Relaxed structures from a DFT study of these cases, among others:
- the reaction OH(surface) + HF(g) → F(surface) + H2O(g) on hydroxylated β-Ga2O3(010), with 5.8 terminal OH and 5.8 bridging OH per nm², after replacing 0.7 OH per nm² by F
- the reaction OH(surface) + 1/2 F2(g) → F(surface) + 1/2 O2(g) + 1/2 H2(g) on hydroxylated β-Ga2O3(010), with 5.8 terminal OH and 5.8 bridging OH per nm², after replacing 0.7 OH per nm² by F
- the reaction OH(surface) + HF(g) → F(surface) + H2O(g) on hydroxylated β-Ga2O3(010), with 5.8 terminal OH and 5.8 bridging OH per nm², after replacing 2.9 OH per nm² by F
- the reaction OH(surface) + 1/2 F2(g) → F(surface) + 1/2 O2(g) + 1/2 H2(g) on hydroxylated β-Ga2O3(010), with 5.8 terminal OH and 5.8 bridging OH per nm², after replacing 2.9 OH per nm² by F
- the removal of one surface atom as GaF3(g) on hydroxylated β-Ga2O3(010), with 5.8 terminal OH and 5.8 bridging OH per nm², after replacing 2.9 OH per nm² by F
- the reaction OH(surface) + HF(g) → F(surface) + H2O(g) on hydroxylated β-Ga2O3(010), with 5.8 terminal OH and 5.8 bridging OH per nm², after replacing 5.8 OH per nm² by F
- the reaction OH(surface) + 1/2 F2(g) → F(surface) + 1/2 O2(g) + 1/2 H2(g) on hydroxylated β-Ga2O3(010), with 5.8 terminal OH and 5.8 bridging OH per nm², after replacing 5.8 OH per nm² by F
- the removal of one surface atom as GaF3(g) on hydroxylated β-Ga2O3(010), with 5.8 terminal OH and 5.8 bridging OH per nm², after replacing 5.8 OH per nm² by F

They can include metastable forms and reference structures, such as a clean host or a free molecule. Learned potentials proposed many of the starting structures, and made any amorphous part.

The surface at one coverage (F12Ga48H20O76), relaxed in r2SCAN+rVV10 with the first 64 atoms held:
156
Lattice="11.595 0 0 -2.9132 11.8541 0 0 0 31" pbc="T T F"
H 0.086 2.013 2
H 5.876 2.017 2.003
H 3.481 5.823 2.08
H 9.279 5.826 2.08
H 0.776 6.104 2.14
H 6.575 6.106 2.142
H 3.143 9.469 2.338
H 8.938 9.467 2.337
O 2.661 6.245 2.365
O 8.458 6.245 2.366
O -0.102 5.953 2.536
O 5.697 5.956 2.537
O 2.764 10.25 2.752
O 8.56 10.249 2.75
O -0.211 1.915 2.909
O 5.583 1.913 2.912
H -0.789 7.461 3.334
H 5.008 7.463 3.335
H 4.661 0.448 3.402
H 10.461 0.448 3.402
H -1.98 11.414 3.382
H 3.818 11.414 3.382
H 4.384 3.201 3.571
H 10.173 3.206 3.567
Ga 0.117 4.928 4.009
Ga 5.914 4.929 4.009
Ga 2.827 6.977 3.999
Ga 8.624 6.977 4
O 1.466 0.061 4.066
O 7.263 0.061 4.067
O -1.32 7.886 4.054
O 4.477 7.888 4.054
O 1.3 11.826 4.138
O 7.098 11.827 4.137
O 1.547 3.789 4.156
O 7.344 3.789 4.156
O 4.306 3.982 4.152
O 10.102 3.982 4.155
O 1.374 8.075 4.207
O 7.172 8.075 4.207
Ga 1.709 9.922 4.244
Ga 7.506 9.922 4.243
Ga 1.116 1.959 4.26
Ga 6.912 1.959 4.261
Ga 2.921 4.041 5.534
Ga 8.717 4.042 5.535
Ga 4.236 1.048 5.644
Ga 10.034 1.049 5.644
O 2.686 2.036 5.598
O 8.483 2.036 5.598
O 0.06 5.902 5.586
O 5.857 5.903 5.587
O 2.857 5.961 5.554
O 8.654 5.961 5.554
Ga -0.029 7.827 5.558
Ga 5.768 7.827 5.558
O 0.17 9.835 5.603
O 5.967 9.835 5.604
Ga -1.381 10.825 5.586
Ga 4.416 10.825 5.587
O 2.834 9.941 5.747
O 8.632 9.941 5.747
O 0.026 1.931 5.768
O 5.823 1.93 5.769
O -1.321 7.899 7.02
O 4.476 7.899 7.02
O 1.543 3.862 7.112
O 7.34 3.862 7.113
O 4.124 4.016 7.091
O 9.921 4.016 7.092
Ga -0.039 4.832 7.081
Ga 5.758 4.832 7.082
Ga 2.881 6.989 7.082
Ga 8.678 6.989 7.083
O 1.312 8.008 7.141
O 7.109 8.009 7.141
O 4.271 0.041 7.195
O 10.068 0.041 7.194
Ga 1.345 1.882 7.21
Ga 7.143 1.882 7.21
Ga 1.544 9.994 7.153
Ga 7.342 9.994 7.152
O -1.385 11.81 7.158
O 4.413 11.81 7.158
Ga -0.184 7.817 8.535
Ga 5.614 7.818 8.535
O 0.022 5.94 8.573
O 5.82 5.94 8.573
O 2.858 6.015 8.645
O 8.655 6.016 8.646
O 0.107 9.791 8.629
O 5.905 9.791 8.629
O 2.776 9.885 8.635
O 8.573 9.885 8.635
O 0.154 1.891 8.688
O 5.951 1.891 8.689
O 2.782 2.054 8.653
O 8.579 2.054 8.653
Ga 2.98 4.077 8.658
Ga 8.777 4.077 8.659
Ga -1.454 10.834 8.73
Ga 4.343 10.833 8.731
Ga 4.34 1.06 8.752
Ga 10.138 1.06 8.752
O 1.586 3.959 10.009
O 7.384 3.959 10.009
Ga 1.524 9.848 10.029
Ga 7.322 9.848 10.029
O 4.335 3.959 10.068
O 10.133 3.959 10.068
Ga 0.079 4.946 10.109
Ga 5.876 4.946 10.109
O -1.358 7.921 10.078
O 4.44 7.921 10.078
Ga 1.36 2.108 10.21
Ga 7.158 2.108 10.21
Ga 2.866 6.97 10.214
Ga 8.664 6.97 10.214
O 1.267 7.955 10.246
O 7.065 7.956 10.246
O 1.445 0.011 10.276
O 7.242 0.011 10.277
O 1.388 11.764 10.265
O 7.185 11.765 10.265
F 0.098 9.903 11.41
F 5.896 9.903 11.411
O -0.037 1.887 11.507
O 2.761 1.892 11.54
O 5.76 1.887 11.507
O 8.559 1.892 11.54
Ga -0.218 7.8 11.548
Ga 5.579 7.801 11.548
F 2.761 9.943 11.479
F 8.558 9.944 11.479
Ga 4.231 2.941 11.629
Ga 10.029 2.941 11.63
Ga 0 0.031 11.71
Ga 2.851 0.037 11.677
Ga 5.798 0.031 11.71
Ga 8.649 0.036 11.677
O 0.056 5.942 11.675
O 5.854 5.942 11.675
F 2.993 6.172 11.766
F 8.791 6.172 11.766
H -0.475 5.465 12.359
H 5.323 5.465 12.359
O -1.472 11.607 12.925
O 4.326 11.607 12.926
F 1.396 11.773 12.889
F 7.193 11.773 12.889
F 4.537 4.073 12.956
F 10.335 4.072 12.956
F -0.641 8.238 13.179
F 5.157 8.238 13.179
H -1.463 10.722 13.318
H 4.335 10.722 13.318

The surface at one coverage (F16Ga48H16O72), relaxed in r2SCAN+rVV10 with the first 64 atoms held:
152
Lattice="11.595 0 0 -2.9132 11.8541 0 0 0 31" pbc="T T F"
H 0.086 2.013 2
H 5.876 2.017 2.003
H 3.481 5.823 2.08
H 9.279 5.826 2.08
H 0.776 6.104 2.14
H 6.575 6.106 2.142
H 3.143 9.469 2.338
H 8.938 9.467 2.337
O 2.661 6.245 2.365
O 8.458 6.245 2.366
O -0.102 5.953 2.536
O 5.697 5.956 2.537
O 2.764 10.25 2.752
O 8.56 10.249 2.75
O -0.211 1.915 2.909
O 5.583 1.913 2.912
H -0.789 7.461 3.334
H 5.008 7.463 3.335
H 4.661 0.448 3.402
H 10.461 0.448 3.402
H -1.98 11.414 3.382
H 3.818 11.414 3.382
H 4.384 3.201 3.571
H 10.173 3.206 3.567
Ga 0.117 4.928 4.009
Ga 5.914 4.929 4.009
Ga 2.827 6.977 3.999
Ga 8.624 6.977 4
O 1.466 0.061 4.066
O 7.263 0.061 4.067
O -1.32 7.886 4.054
O 4.477 7.888 4.054
O 1.3 11.826 4.138
O 7.098 11.827 4.137
O 1.547 3.789 4.156
O 7.344 3.789 4.156
O 4.306 3.982 4.152
O 10.102 3.982 4.155
O 1.374 8.075 4.207
O 7.172 8.075 4.207
Ga 1.709 9.922 4.244
Ga 7.506 9.922 4.243
Ga 1.116 1.959 4.26
Ga 6.912 1.959 4.261
Ga 2.921 4.041 5.534
Ga 8.717 4.042 5.535
Ga 4.236 1.048 5.644
Ga 10.034 1.049 5.644
O 2.686 2.036 5.598
O 8.483 2.036 5.598
O 0.06 5.902 5.586
O 5.857 5.903 5.587
O 2.857 5.961 5.554
O 8.654 5.961 5.554
Ga -0.029 7.827 5.558
Ga 5.768 7.827 5.558
O 0.17 9.835 5.603
O 5.967 9.835 5.604
Ga -1.381 10.825 5.586
Ga 4.416 10.825 5.587
O 2.834 9.941 5.747
O 8.632 9.941 5.747
O 0.026 1.931 5.768
O 5.823 1.93 5.769
O -1.319 7.896 7.027
O 4.479 7.896 7.027
O 1.544 3.863 7.108
O 7.341 3.863 7.109
O 4.122 4.013 7.095
O 9.92 4.013 7.096
Ga -0.04 4.824 7.067
Ga 5.757 4.825 7.067
Ga 2.882 6.986 7.088
Ga 8.679 6.987 7.088
O 1.312 8.005 7.141
O 7.109 8.005 7.141
O 4.272 0.039 7.195
O 10.07 0.039 7.195
Ga 1.347 1.882 7.211
Ga 7.145 1.882 7.211
Ga 1.546 9.991 7.154
Ga 7.343 9.992 7.154
O -1.385 11.808 7.16
O 4.412 11.808 7.161
Ga -0.177 7.809 8.541
Ga 5.621 7.81 8.541
O 2.778 2.058 8.642
O 8.575 2.058 8.642
O 0.02 5.931 8.558
O 5.818 5.931 8.558
O 0.106 9.78 8.634
O 5.903 9.78 8.634
O 2.782 9.869 8.632
O 8.58 9.869 8.632
Ga 4.337 1.071 8.748
Ga 10.134 1.071 8.747
O 0.151 1.902 8.685
O 5.948 1.902 8.685
Ga 2.976 4.075 8.665
Ga 8.774 4.075 8.665
O 2.861 6.015 8.651
O 8.658 6.015 8.652
Ga -1.454 10.826 8.728
Ga 4.343 10.826 8.729
O 1.582 3.956 10.01
O 7.379 3.956 10.01
Ga 1.533 9.847 10.029
Ga 7.331 9.847 10.029
O 4.301 3.973 10.11
O 10.098 3.973 10.111
Ga 0.057 4.893 10.058
Ga 5.854 4.893 10.057
O -1.32 7.872 10.118
O 4.478 7.872 10.118
Ga 1.349 2.107 10.22
Ga 7.146 2.107 10.221
Ga 2.882 6.946 10.237
Ga 8.679 6.946 10.238
O 1.298 7.966 10.248
O 7.095 7.966 10.248
O 1.374 11.755 10.238
O 7.171 11.755 10.238
O -1.49 11.848 10.28
O 4.308 11.848 10.28
F 0.069 9.915 11.42
F 5.867 9.915 11.42
O -0.069 1.894 11.482
O 2.756 1.873 11.5
O 5.728 1.894 11.483
O 8.553 1.873 11.5
F 2.76 9.979 11.484
F 8.558 9.979 11.484
Ga 2.841 0.03 11.647
Ga 8.638 0.03 11.648
F 0.128 5.929 11.564
F 5.925 5.929 11.564
Ga -0.154 7.816 11.56
Ga 5.643 7.816 11.56
Ga 5.757 0.049 11.686
Ga 11.555 0.049 11.686
Ga 4.199 2.966 11.707
Ga 9.996 2.966 11.708
F 2.976 6.14 11.776
F 8.773 6.141 11.777
F -1.502 11.664 12.865
F 4.296 11.664 12.866
F 1.365 11.785 12.867
F 7.163 11.785 12.867
F 4.379 3.917 13.135
F 10.177 3.917 13.135
F -0.281 8.049 13.249
F 5.516 8.048 13.249

The surface at one coverage (F16Ga48H16O72), relaxed in r2SCAN+rVV10 with the first 64 atoms held:
152
Lattice="11.595 0 0 -2.9132 11.8541 0 0 0 31" pbc="T T F"
H 0.086 2.013 2
H 5.876 2.017 2.003
H 3.481 5.823 2.08
H 9.279 5.826 2.08
H 0.776 6.104 2.14
H 6.575 6.106 2.142
H 3.143 9.469 2.338
H 8.938 9.467 2.337
O 2.661 6.245 2.365
O 8.458 6.245 2.366
O -0.102 5.953 2.536
O 5.697 5.956 2.537
O 2.764 10.25 2.752
O 8.56 10.249 2.75
O -0.211 1.915 2.909
O 5.583 1.913 2.912
H -0.789 7.461 3.334
H 5.008 7.463 3.335
H 4.661 0.448 3.402
H 10.461 0.448 3.402
H -1.98 11.414 3.382
H 3.818 11.414 3.382
H 4.384 3.201 3.571
H 10.173 3.206 3.567
Ga 0.117 4.928 4.009
Ga 5.914 4.929 4.009
Ga 2.827 6.977 3.999
Ga 8.624 6.977 4
O 1.466 0.061 4.066
O 7.263 0.061 4.067
O -1.32 7.886 4.054
O 4.477 7.888 4.054
O 1.3 11.826 4.138
O 7.098 11.827 4.137
O 1.547 3.789 4.156
O 7.344 3.789 4.156
O 4.306 3.982 4.152
O 10.102 3.982 4.155
O 1.374 8.075 4.207
O 7.172 8.075 4.207
Ga 1.709 9.922 4.244
Ga 7.506 9.922 4.243
Ga 1.116 1.959 4.26
Ga 6.912 1.959 4.261
Ga 2.921 4.041 5.534
Ga 8.717 4.042 5.535
Ga 4.236 1.048 5.644
Ga 10.034 1.049 5.644
O 2.686 2.036 5.598
O 8.483 2.036 5.598
O 0.06 5.902 5.586
O 5.857 5.903 5.587
O 2.857 5.961 5.554
O 8.654 5.961 5.554
Ga -0.029 7.827 5.558
Ga 5.768 7.827 5.558
O 0.17 9.835 5.603
O 5.967 9.835 5.604
Ga -1.381 10.825 5.586
Ga 4.416 10.825 5.587
O 2.834 9.941 5.747
O 8.632 9.941 5.747
O 0.026 1.931 5.768
O 5.823 1.93 5.769
O 4.244 4.015 7.028
O 10.039 3.985 6.996
O -1.378 7.881 6.983
O 4.418 7.85 7.016
O 1.591 3.865 7.111
O 7.408 3.856 7.121
Ga 0.037 4.874 7.128
Ga 5.851 4.883 7.128
Ga 2.814 6.969 7.11
Ga 8.629 6.977 7.113
O 1.264 8.01 7.129
O 7.083 8 7.12
O 10.054 0.027 7.187
O 4.278 0.059 7.2
Ga 1.338 1.906 7.191
Ga 7.126 1.865 7.192
Ga 1.548 10 7.186
Ga 7.337 9.961 7.185
O -1.385 11.84 7.153
O 4.391 11.806 7.166
Ga 8.942 3.916 8.487
Ga -0.284 7.953 8.484
O 8.591 2.034 8.617
Ga 3.21 4.057 8.567
O 2.711 5.893 8.603
O 5.951 5.975 8.611
Ga 5.449 7.81 8.564
O 0.078 9.83 8.613
Ga 10.175 1.018 8.746
O 0.153 1.96 8.669
O 5.945 1.987 8.685
O 2.832 2.144 8.67
O 8.689 5.88 8.657
O -0.026 5.987 8.662
O 5.837 9.72 8.666
O 2.728 9.882 8.68
O 8.521 9.909 8.664
Ga 4.309 10.816 8.729
Ga -1.502 10.856 8.722
Ga 4.365 1.057 8.753
F 7.325 3.974 9.927
F 1.342 7.893 9.929
F 1.502 4.005 9.97
O 10.029 4.063 10.015
Ga 7.247 5.92 9.961
Ga 1.42 5.952 9.96
O -1.366 7.801 10.012
F 7.166 7.863 9.974
O 4.223 4.289 10.149
O 4.44 7.577 10.146
O 1.47 0.093 10.218
O 7.226 0.051 10.236
Ga 7.165 2.034 10.198
Ga 1.362 2.065 10.196
Ga 10.132 5.932 10.203
Ga 1.507 9.83 10.194
Ga 7.311 9.798 10.192
O 1.446 11.812 10.245
O 7.203 11.77 10.227
Ga 4.334 5.933 11.212
F 0.075 5.848 11.275
F 8.593 6.018 11.273
O 8.603 1.89 11.413
O 0.069 9.972 11.411
O -0.023 1.903 11.452
O 2.815 1.943 11.459
O 5.782 1.948 11.493
Ga 4.291 3.008 11.508
F 6.168 5.802 11.464
F 2.5 6.063 11.462
Ga 4.379 8.858 11.504
O 2.888 9.915 11.492
O 5.857 9.919 11.458
O 8.693 9.96 11.452
Ga 2.893 0.015 11.633
Ga 10.076 2.989 11.57
Ga -1.406 8.877 11.566
Ga 5.777 11.845 11.633
Ga 5.792 0.004 11.686
Ga 11.589 0.004 11.677
F 4.295 4.472 12.638
F 4.375 7.394 12.634
F 4.337 0.067 12.887
F 10.123 0.053 12.88
F 10.076 4.064 12.93
F -1.405 7.797 12.923
F -1.453 11.811 12.878
F 4.333 11.797 12.885
